one Co adatom on Si(111):H (one H on each surface Si) by rev-vdW-DF2 (remark: the same calculation in r2SCAN+rVV10 missed its lab check on metal adatoms; the adatom is metastable, as it's lower once it enters or rearranges the surface; it lies within the top layers, so is no ordinary adatom) => adatom adsorption energy, E_ads = E(slab+atom) − E(slab) − E(atom) -3.482 eV
a single Ru adatom on bare TiN(111), ending in Ti by rev-vdW-DF2 (remark: the same calculation in r2SCAN+rVV10 missed its lab check on metal adatoms; the program warned about an electronic state) => adatom adsorption energy, E_ads = E(slab+atom) − E(slab) − E(atom) -7.025 eV
Cu monomer on Mo(110) with a quarter of the first-layer atoms replaced by Ir by RPBE (remark: the same calculation in r2SCAN+rVV10 missed its lab check on metal adatoms; the added element's arrangement is assumed) => adatom adsorption energy, E_ads = E(slab+atom) − E(slab) − E(atom) -2.956 eV
Ru adatom on Pd(100) by DFT (PBEsol) (remark: the same calculation in r2SCAN+rVV10 missed its lab check on metal adatoms) => adatom adsorption energy, E_ads = E(slab+atom) − E(slab) − E(atom) -5.563 eV
individual Co adatom on Co(0001) with a 25% monolayer coverage of C by RPBE (remark: the same calculation in r2SCAN+rVV10 missed its lab check on metal adatoms; the added element's arrangement is assumed) => adatom adsorption energy, E_ads = E(slab+atom) − E(slab) − E(atom) -4.135 eV
a single Cu adatom on bare MgO(100) by HSE06+D3(BJ)//r2SCAN+rVV10 (remark: the same calculation in r2SCAN+rVV10 missed its lab check on metal adatoms) => adatom adsorption energy, E_ads = E(slab+atom) − E(slab) − E(atom) -1.100 eV
a single Rh adatom on Cu(100) by RPBE (remark: the same calculation in r2SCAN+rVV10 missed its lab check on metal adatoms) => adatom adsorption energy, E_ads = E(slab+atom) − E(slab) − E(atom) -3.547 eV
single Rh adatom on Rh(111) with a 3:1 Rh:Ni mixed surface layer by RPBE (remark: the same calculation in r2SCAN+rVV10 missed its lab check on metal adatoms; the program warned about an electronic state; functionals disagree on its spin; the added element's arrangement is assumed) => adatom adsorption energy, E_ads = E(slab+atom) − E(slab) − E(atom) -3.709 eV
isolated aluminum atom adsorbed on the graphene basal plane by rev-vdW-DF2 (remark: the same calculation in r2SCAN+rVV10 missed its lab check on metal adatoms) => adatom adsorption energy, E_ads = E(slab+atom) − E(slab) − E(atom) -1.105 eV
a single Al adatom on Pt(111) by r2SCAN+rVV10 (remark: this method missed its lab check on metal adatoms; the program warned about an electronic state) => adatom adsorption energy, E_ads = E(slab+atom) − E(slab) − E(atom) -5.277 eV
adsorbed Rh monomer on two Rh monolayers grown pseudomorphically on Ru(0001) by RPBE (remark: the same calculation in r2SCAN+rVV10 missed its lab check on metal adatoms; the program warned about an electronic state; functionals disagree on its spin; the added element's arrangement is assumed) => adatom adsorption energy, E_ads = E(slab+atom) − E(slab) − E(atom) -3.893 eV
adsorbed O monomer on clean α-Al2O3(0001) by HSE06+D3(BJ)//r2SCAN+rVV10 (remark: not checked against measurements) => adatom adsorption energy, E_ads = E(slab+atom) − E(slab) − E(atom) -1.777 eV
single Mo atom adsorbed on W(110) at a biaxial strain of −3% by RPBE (remark: the same calculation in r2SCAN+rVV10 missed its lab check on metal adatoms) => adatom adsorption energy, E_ads = E(slab+atom) − E(slab) − E(atom) -4.956 eV
one adsorbed Ir atom on the bare (110) surface of NiAl by r2SCAN+rVV10 (remark: this method missed its lab check on metal adatoms) => adatom adsorption energy, E_ads = E(slab+atom) − E(slab) − E(atom) -5.698 eV
a single Ti adatom on bare θ-TaN(0001), ending in Ta by rev-vdW-DF2 (remark: the same calculation in r2SCAN+rVV10 missed its lab check on metal adatoms) => adatom adsorption energy, E_ads = E(slab+atom) − E(slab) − E(atom) -5.295 eV
single Al adatom on Al(111) with a 3:1 Al:Ge mixed surface layer by DFT (PBEsol) (remark: the same calculation in r2SCAN+rVV10 missed its lab check on metal adatoms; the added element's arrangement is assumed) => adatom adsorption energy, E_ads = E(slab+atom) − E(slab) − E(atom) -2.952 eV
Ag adatom on Ni(111) by r2SCAN+rVV10 (remark: this method missed its lab check on metal adatoms) => adatom adsorption energy, E_ads = E(slab+atom) − E(slab) − E(atom) -2.819 eV
isolated Mo adatom on one pseudomorphic Mo layer grown on Ta(110) by RPBE (remark: the same calculation in r2SCAN+rVV10 missed its lab check on metal adatoms; the added element's arrangement is assumed) => adatom adsorption energy, E_ads = E(slab+atom) − E(slab) − E(atom) -4.579 eV
single Au adatom on clean tetragonal W2N(001) (β-Mo2N structure) by r2SCAN+rVV10 (remark: this method missed its lab check on metal adatoms; the slab's magnetism may be an artefact; the surface is metastable, as it has a lower form) => adatom adsorption energy, E_ads = E(slab+atom) − E(slab) − E(atom) -4.223 eV
Ir/Ir(100), single adatom by r2SCAN+rVV10 (remark: this method missed its lab check on metal adatoms) => adatom adsorption energy, E_ads = E(slab+atom) − E(slab) − E(atom) -6.714 eV
a single Cu adatom on bare TiC(100) by rev-vdW-DF2 (remark: the same calculation in r2SCAN+rVV10 missed its lab check on metal adatoms) => adatom adsorption energy, E_ads = E(slab+atom) − E(slab) − E(atom) -2.365 eV
Ru adatom on Re(0001) by r2SCAN+rVV10 (remark: this method missed its lab check on metal adatoms) => adatom adsorption energy, E_ads = E(slab+atom) − E(slab) − E(atom) -5.625 eV
single W adatom on monolayer h-BN by HSE06+D3(BJ)//r2SCAN+rVV10 (remark: the same calculation in r2SCAN+rVV10 missed its lab check on metal adatoms) => adatom adsorption energy, E_ads = E(slab+atom) − E(slab) − E(atom) -0.442 eV
a single W adatom on monolayer MoSe2 by rev-vdW-DF2 (remark: the same calculation in r2SCAN+rVV10 missed its lab check on metal adatoms; the adatom is metastable, as it's lower once it enters or rearranges the surface) => adatom adsorption energy, E_ads = E(slab+atom) − E(slab) − E(atom) -1.736 eV